Calculated properties

EAM (force field) gives Fe6Co3Ni in No. 38 a ΘD (elastic) of 415.4 K.
LDA gives MgInBr2Cl in No. 123 a ΘD (elastic) of 240.1 K.
PBEsol gives ScIn2AlN4 in Cmmm a ΘD (elastic) of 621.9 K.
LDA gives SrAg2S2 in No. 164 a ΘD (elastic) of 259.8 K.
PBEsol gives Mo4C3 in No. 65 a ΘD (elastic) of 689.6 K.
vdW-DF-cx predicts that NaAsTe2 in No. 166 has a ΘD (elastic) of 202.9 K.
PBEsol predicts that W4Si3Ge in No. 12 (remark: doubtful: it relaxed to a cell whose proportions differ from the given one's by over 8%) has a ΘD (elastic) of 360.3 K.
PBEsol predicts that Sc4In3N7 in Immm has a ΘD (elastic) of 634.7 K.
PBEsol gives Sr2ZrSnO6 in No. 12 a ΘD (elastic) of 507.6 K.
PBEsol+D3 predicts that Cs2AuH5 in No. 107 has a ΘD (elastic) of 129.4 K.
PBEsol gives ScZr4Al in Cmmm a ΘD (elastic) of 275.6 K.
PBEsol gives SnRuGe in F-43m a ΘD (elastic) of 153.4 K.
PBEsol predicts that Ba2CN2O in No. 166 has a ΘD (elastic) of 205.5 K.
HISS+SOC predicts that CsSiS3 in No. 2 has a ΘD (elastic) of 227.8 K.
PBEsol predicts that CaLaIrCu in No. 156 has a ΘD (elastic) of 215.4 K.
PBEsol gives Ru2Ni in P-3m1 a ΘD (elastic) of 506.2 K.
LDA predicts that CuCdInS3 in No. 8 has a ΘD (elastic) of 261.6 K.
PET-OMAD-S (machine-learned potential) predicts that Ag3SbS2Te2 in No. 5 has a ΘD (elastic) of 158.9 K.
PBEsol gives Cd5HgS4Se2 in No. 156 a ΘD (elastic) of 192.8 K.
PBEsol predicts that Sr4MgTe5 in No. 139 has a ΘD (elastic) of 216.2 K.
PBEsol predicts that CaLaAsSe in R3m has a ΘD (elastic) of 288.7 K.
PBEsol predicts that HfTi2Au in No. 123 has a ΘD (elastic) of 280.6 K.
PBEsol predicts that In2GaNAs2 in No. 156 has a ΘD (elastic) of 269.9 K.
PBEsol gives CdAl4As4S in No. 160 a ΘD (elastic) of 343.5 K.
PBEsol gives YTiNO2 in No. 24 a ΘD (elastic) of 638.5 K.
PBEsol predicts that In3GaSb4 in Pm has a ΘD (elastic) of 200.8 K.
PET-OMAD-S (machine-learned potential) gives GaAl5P6 in C222 a ΘD (elastic) of 489.8 K.
r²SCAN gives CsKAg2Te2 in P-3m1 a ΘD (elastic) of 174.0 K.
optB88-vdW gives BeZnS2 in No. 115 a ΘD (elastic) of 473.1 K.
PBEsol gives In6NPSb4 in No. 25 a ΘD (elastic) of 210.5 K.
HSE06 gives SrCaPb2O6 in Pmc21 a ΘD (elastic) of 387.1 K.
PET-OMAD-S (machine-learned potential) predicts that InAlBSb3 in No. 31 has a ΘD (elastic) of 254.1 K.